- Pt(111) (clean) vs. a-SiO$_2$ (4.1 OH nm⁻²), initial uptake of tricarbonyl(trimethylenemethane)ruthenium with no inhibitor, precursor pressure at the surface 10 Pa: transition-state theory on optB88-vdW//r2SCAN+rVV10 (no better than guessing on published processes) (remark: r2SCAN+rVV10 missed its lab check on sticking probabilities; first steps on ideal surfaces, not a film's selectivity; one patch of a glass that a learned potential made; the reference surface relaxed to a lower form; the slab has a lower form; this approach missed its lab check on selectivity; uptake on Pt(111) may be too high) log10 of the Pt(111)/SiO$_2$ uptake rate ratio at 150 °C 4.6